Simulation summary

formula  symmetry  method  remark  energy of mixing ΔE_mix (reference states: SnGeSi2O8 and SnPbSi2O8, both in space group Pm) [meV/atom]
Sn2PbGeSi4O16  Cm, monoclinic  DFT (PBE)  doubtful: it includes the strain energy of another functional's geometry  6.904